DFT results

Task: estimate the hybrid DFT (HSE06) result for Cl on N's site in a stack of amorphous HfO2 and amorphous SiO2 between TiN(001) electrodes with 1.7 more O per nm² (in the electrode's outer plane at interface 1 (with the amorphous HfO2), at a site bonded to 5 Ti, 8.6×10¹³ per cm²) (remark: one site in one model; not checked against measurements).
Answer: formation energy with the electron reservoir at the electrode Fermi level and Cl2 and N2 molecules as the atomic reservoirs 1.91 eV

Q: What does r2SCAN+rVV10//rev-vdW-DF2 give for adsorbed (CH3)2NNH2 on Ru(0001) with preadsorbed NH at 9.8 per nm² (cell cross-section 1.02 nm^2) (remark: the same calculation in rev-vdW-DF2 missed its lab check on clean surfaces; it binds differently on the clean surface)?
A: The adsorption energy relative to that on the clean surface (positive = destabilized) is 1.32 eV.

Task: estimate the r2SCAN+rVV10 result for the reaction Mg-O + NH3 → Mg-NH2 + H-O of one molecule with one Mg-O bond in amorphous CaMgSi2O6 (at one 1.97 Å bond picked for a low product, with the attacked Mg bonded to 4 O, and the leaving O to 1 Si and 2 Mg at angles of 112° and 125° to the bond, in the product) (remark: a learned potential made the glass; other bonds change too; the attacked bond doesn't fully break).
Answer: net Bader charge of the magnesium atom under attack 1.69 e, Bader charge of the leaving oxygen -1.52 e, QTAIM charge of the molecule's N atom -1.60 e and AIM charge on the hydrogen atom being transferred 0.66 e

Q: What does RPBE//rev-vdW-DF2 give for the reaction Al(CH3)3* → Al(CH3)2* + CH3* on Al-terminated RuAl(100) precovered with 1.9 dmbd per nm² (1.61 nm² cell, dmbd: 2,3-dimethylbutadiene) (remark: the program warned about an electronic state)?
A: The reverse activation energy relative to the separately adsorbed products is 1.06 eV.

Task: estimate the DFT (r2SCAN) result for Sb on Si's site in Si2N2O in Cmc21 (net spin 0 μB at charge -1 and 1 μB at charge -2) (remark: one charge is never the lowest (negative U); the same atoms are lower as another defect; such values missed their lab check).
Answer: luminescence band width at 0 K for capture of a hole by the defect with charge -2 0.55 eV

Q: What does optB88-vdW//rev-vdW-DF2 give for the reaction MoO2(acac)2* → MoO2(acac)* + acac* on Mo(110) precovered with 14.3 Zn per nm² (1.75 nm² cell, acac: acetylacetonate) (remark: the same calculation in rev-vdW-DF2 missed its lab check on clean surfaces' barriers; DFT didn't follow the whole path)?
A: The activation energy from the adsorbed reactant is 1.02 eV and the saddle-point energy with respect to the gaseous reactant is -0.93 eV.

Task: estimate the HISS + transition-state theory with a kT/h prefactor result for O vacancy in the vicinity of the a-SiO2/a-HfO2 interface (1.3 Å into the amorphous HfO2 from interface 2, total charge 0, reaction: the O vacancy + H2 → 2 H on its cations) (remark: one path at one site in one model; not checked against measurements).
Answer: log10 of the ZPE-corrected forward rate constant in s⁻¹ at 125 °C 10.9, log10 of the ZPE-corrected forward rate constant in s⁻¹ at 400 °C 11.9, log10 of the reverse-reaction rate per second with zero-point vibrational energy correction, 125 °C -19.7 and log10 of the reverse-reaction rate per second with zero-point vibrational energy correction, 400 °C -6.2

Task: estimate the optB88-vdW//rev-vdW-DF2 result for SiH2Cl2* → SiH2Cl* + Cl* on Ni/Si-terminated NiSi(111) with 1.9 EtCp/nm² preadsorbed (cell cross-section 1.54 nm^2) (remark: the same calculation in rev-vdW-DF2 missed its lab check on clean surfaces' barriers; only an estimate, as no saddle converged; the clean surface's cell may differ in width; the clean surface's value is doubtful; it binds differently on the clean surface).
Answer: coverage-induced shift of the transition-state energy from its clean-surface value, both relative to the gas phase -0.30 eV

Task: estimate the DFT-PBEsol result for Sr4Ti3O10:Pb (Ruddlesden-Popper structure, 4 Pb in place of Sr per 2 f.u.) (most stable configuration found, zero-stress relaxation, SG P1, axes a ≤ b as in the ideal Ruddlesden-Popper cell) (remark: not checked against measurements; the cell is polar, so this may be a frozen ferroelectric's response; includes local shifts around the defects).
Answer: point-charge polarization with formal ionic charges 5.7 μC/cm²

Q: What does DFT (r2SCAN) give for the N interstitial neighboring Ti at the Si position in 4H-SiC in P63mc (ground-state configuration in each charge state) (remark: the spin is unsure; not checked against measurements)?
A: The lowest eigenvalue of the elastic dipole tensor in charge state +1, with the Fermi level at the VBM (positive for lattice expansion) is 13.6 eV, the median eigenvalue of P_ij for q = +1 and E_F = E_v (positive = lattice expansion) is 15.5 eV and the largest eigenvalue of the defect force-dipole tensor at charge +1, with the Fermi level at the valence band edge (positive when the defect expands the lattice) is 30.2 eV.

Task: estimate the r2SCAN+rVV10 result for the reaction La-O + NH3 → La-NH2 + H-O of one molecule with one La-O bond in amorphous La2O3 (at one 2.34 Å bond picked as typical, with the attacked La bonded to 7 O, and the leaving O to 4 La at angles of 96°, 102° and 102° to the bond, with the molecule beside it, before it reacts) (remark: a learned potential made the glass; other bonds change too).
Answer: net Bader charge of the lanthanum atom under attack 2.06 e, Bader charge of the leaving oxygen -1.38 e, QTAIM charge of the molecule's N atom -1.42 e and AIM charge on the hydrogen atom being transferred 0.45 e

Task: estimate the DFT (r2SCAN) result for C_O defect near the interface between amorphous SiO2 and the amorphous InGaZnO4 beneath it (1.2 Å from interface 1 on the amorphous SiO2 side) (remark: one site in one model; shallow levels aren't counted; includes a wider rearrangement of the stack; its depth differs with its charge).
Answer: stable charge state at the VBM of amorphous InGaZnO4 6 e and stable charge state with the Fermi level at the conduction band minimum of a-InGaZnO4 4 e

Q: What does PBEsol (partly with r2SCAN force constants) + T-matrix give for H at the O position in bixbyite In2O3 (charge state +1) (remark: not checked against measurements; the defect's scattering is probably a little low; a charged defect's resonance can depend on the cell's size; rough, as an atom is too loosely held to be harmonic)?
A: The lowest resonance frequency of phonon scattering from scattering phase shifts, sharp and broad resonances alike is 2.0 THz.

Q: What does DFT (r2SCAN) give for polar orthorhombic (Pca21) HfO2 with Gd on 6.25% of the cation sites and compensating vacancies on 1.56% of the O sites ((111) thin film, +3% epitaxial strain, one Hf30Gd2O63 SQS supercell, lowest unconstrained path found for ferroelectric switching of 32 f.u.) (remark: not checked against measurements)?
A: The activation barrier for ferroelectric switching is 21.2 meV per formula unit.

Q: What does ωB97M-V//r2SCAN+rVV10 give for N2O on chlorinated monoclinic HfO2(-111) with 2.3 terminal and 6.9 bridging Cl per nm² (adsorbed as the whole molecule, 0.76 per square nanometre) (remark: not checked against measurements)?
A: The ΔE_ads (negative means binding) is -0.26 eV.

Q: What does rev-vdW-DF2 give for solid La(bipy)(hfac)3 (P-1 molecular crystal, 4 f.u. per primitive unit cell, hypothetical packing using the Tb analogue as template, disorder reduced to one ordered configuration)?
A: The average La–O bond length is 2.489 Å, the average La–N bond length is 2.655 Å, the shortest intermolecular F···H distance is 2.34 Å, the shortest intermolecular F···C distance is 3.05 Å, the shortest intermolecular F···F distance is 2.75 Å and the shortest intermolecular La···F distance is 4.26 Å.

Q: What does DFT (r2SCAN) give for the F interstitial neighboring P at the N position in GaN (charge +1, Cs symmetry, atom: the defect's F, with 1 P and 1 Ga as neighbours)?
A: The angle at the fluorine atom between its bonds to P and Ga is 118 deg.

Q: What does r2SCAN on HSE06 geometries give for Na on Mg's site next to a vacancy of Mg in MgO in Fm-3m (charge +1, spin 2, about C2v symmetry, nucleus: O with 6 Mg at 2.07 to 2.14 Å, 2.81 Å from the atom with the most spin, mean of 2 alike)?
A: The oxygen-17 quadrupole coupling constant (QCC) is -1.24 MHz and the local spin population from Voronoi analysis is 0.073 electrons.

Task: estimate the HSE06 + one-dimensional multiphonon theory result for vanadium at the Zr position in monoclinic ZrO2 in P21/c (overall spin moment 1 μB when the defect charge is +2, 0 μB when it is +1) (remark: the same atoms are lower as another defect; the host also self-traps holes; such values missed their lab check badly, and real capture can be far faster).
Answer: σ_p (direct multiphonon, 300 K, q = +1) 3.8e-19 cm², σ_p (direct multiphonon, 150 K, q = +1) 1.9e-20 cm², σ_p (direct multiphonon, 450 K, q = +1) 1.7e-18 cm², hole capture coefficient C_p at room temperature by direct multiphonon capture, initial charge state +1 2.4e-12 cm³/s and activation energy of the hole capture cross section near 300 K for charge state +1 0.11 eV

Task: estimate the r2SCAN+rVV10 result for a bilayer of GaSe-type GaInSe2 (Se-Ga-In-Se from the bottom) on GaSe-type GaInSe2 (Se-In-Ga-Se from the bottom) in AbbA AccA stacking (bottom-up stacking notation, uppercase anions) (remark: not checked against measurements).
Answer: ΔE w.r.t. AbbA BaaB stacking 77.11 meV per unit cell and van der Waals gap (distance between facing atomic planes) 3.971 Å

Q: What does r2SCAN+rVV10 give for the reaction W-O + H2O → W-OH + H-O of one molecule with one W-O bond in WO3 in non-crystalline form (in the activated complex for reaction at W in 6-fold O coordination, cleaving a typical 1.94 Å bond to O that links 2 W at an angle of 121°) (remark: a learned potential made the glass; its cells are open ones, with large voids; the highest of 2 saddles; a higher saddle may lie on the way)?
A: The net Bader charge of the tungsten atom under attack is 3.00 e, the Bader charge of the leaving oxygen is -0.96 e, the QTAIM charge of the molecule's O atom is -1.27 e and the AIM charge on the hydrogen atom being transferred is 0.69 e.

Task: estimate the r2SCAN with semicore states result for an O atom (bonded to 1 In, 1 Ga and 1 Zn at 1.81 to 2.07 Å) in amorphous indium gallium zinc oxide with an atomic ratio of In:Ga:Zn = 2:1:3 (pristine, quenched model 7) (remark: such values missed their lab check; a learned potential made the glass).
Answer: nuclear quadrupole coupling constant C_Q of ¹⁷O -3.93 MHz

Task: estimate the HSE06-D3(BJ) on r2SCAN+rVV10 geometries result for a lone N atom on freestanding monolayer h-BN hosting a 21.8° tilt boundary of 5–7 rings with homonuclear B–B bonds (inequivalent top and bottom sides of the relaxed defect, top assigned to one of them by convention) (remark: barely checked against measurements).
Answer: adsorption energy E_ads at the most favourable site (referenced to the free atom, positive means bound) 4.45 eV, ΔE relative to ½ N2, deepest site 0.43 eV and relative stability vs an adatom on the pristine sheet at the deepest site (negative = more stable) -4.25 eV

Task: estimate the LAK on r2SCAN geometries result for P-doped ZnTe (F-43m, 6.25% of Te sites substituted, 1.1×10²¹ cm⁻³) (periodically repeated neutral impurity, at the pure host's r2SCAN+rVV10 lattice constants, SOC not included) (remark: the same calculation in HSE06 missed its lab check).
Answer: calculated ΔE_g (undoped host, same hole density, jellium background) 0.005 eV, optical band gap widening (undoped host, same hole concentration, jellium background) 0.458 eV, optical mass of the pristine host at the same hole density with compensating jellium 0.552 mₑ and unscreened plasma energy of the pristine host with as many holes and a uniform compensating background charge 1.67 eV

Task: estimate the PBEsol on HSE06 geometries result for Ge at the Al position neighboring C at the N position in AlN (charge -1, spin 1/2, about Cs symmetry, nucleus: Al with 4 N at 1.85 to 1.91 Å, 3.16 Å from the atom with the most spin, mean of 2 alike) (remark: this charge is never the stable one; rough, as it's sensitive to the k-mesh; the isotropic part lacks core polarization).
Answer: a_iso(²⁷Al) 15.5 MHz and b(²⁷Al) = (A_∥ − A_iso)/2 0.99 MHz

Task: estimate the RPBE on r2SCAN geometries result for Zr diffusing by the vacancy mechanism in NbC in Fm-3m (Nb-site substitutional–vacancy pair, vacancy also on the Nb site) (remark: the same calculation in r2SCAN missed its lab check; the ideal crystal is unstable in this method).
Answer: E_a for diffusion at constant c_v 4.85 eV

Q: What does hybrid DFT (HSE06) give for an adatom of In on free-standing monolayer GaS (remark: such values missed their lab check)?
A: The (+1/0) thermodynamic transition level above the valence band edge is 2.56 eV, the (+1/0) thermodynamic transition level below the conduction band edge is 0.68 eV, the charge-state transition energy E(+1/0) on the absolute vacuum scale is -4.21 eV, the (0/-1) thermodynamic transition level above the valence band edge is 2.71 eV, the (0/-1) thermodynamic transition level below the conduction band edge is 0.53 eV and the charge-state transition energy E(0/-1) on the absolute vacuum scale is -4.07 eV.

Q: What does DFT (r2SCAN) give for the oxygen interstitial (O_i) in the vicinity of the SiO2–4H-SiC(11-20) interface (1.7 Å into the 4H-SiC from interface 2, bonded to 3 Si at charge +2, bonded to 1 C + 1 Si at charge -2) (remark: one site in one model; includes a wider rearrangement of the stack; the same calculation in HSE06 missed its lab check)?
A: The defect effective U parameter centered on charge state -1 is 0.03 eV.

Task: estimate the PBEsol on r2SCAN geometries result for one impact of a neutral 25 eV Ar atom on W(110) surface, bare before 14.2 F per nm² were added (incident along the normal, aimed at a point 0.1 Å from the middle of the widest gap between the top atoms, on a line that passes 1.92 Å from F 1.6 Å above the top and 1.74 Å from F 1.2 Å above the top, slab at 0 K) (remark: not checked against measurements; one trajectory, not a mean).
Answer: lasting change in total energy on going from the undisturbed target and free incident particle to the relaxed target plus any departed particles at rest 0.50 eV

Q: What does r2SCAN+rVV10//rev-vdW-DF2 give for *CH3CCH2 → *CH3CCH + *H on the Si/Ti-terminated Ti5Si3(0001) facet (remark: the same calculation in rev-vdW-DF2 missed its lab check; run without spin, with rev-vdW-DF2's change with spin added; the program warned about an electronic state; no saddle, as the path falls straight to the products)?
A: The barrier along the proposed path, relative to the adsorbed reactant is 0.10 eV.

Task: estimate the r2SCAN+rVV10 result for GaN in the flat-layer P6_3/mmc-type hexagonal structure (planarity imposed), with Zn on 8.33% and Si on 8.33% of cation sites (in-plane lattice fixed to that of wurtzite (0001) at 0% biaxial strain, one Ga40Zn4Si4N48 special quasirandom structure).
Answer: average QTAIM atomic charge of Ga 1.70 e, average QTAIM atomic charge of Zn 1.11 e, average QTAIM atomic charge of Si 3.14 e and average QTAIM atomic charge of N -1.77 e

Q: What does rev-vdW-DF2 give for an ordered monolayer of the carboxylic acid C11H5F17O2 (R-COOH → RCOO* + H*, R = 1H,1H,2H,2H-perfluorodecyl, H* on a surface anion) on bare tetragonal SrTiO3(001), SrO-ended (1.65 molecules per square nanometre, with 1 in the computational cell) (remark: not checked against measurements)?
A: The reaction energy per molecule relative to the uncoated surface and gas-phase molecules (negative = favorable) is -3.13 eV and the areal reaction energy ΔE/A (uncoated surface and gas as reference, ΔE < 0 favorable) is -5.2 eV/nm².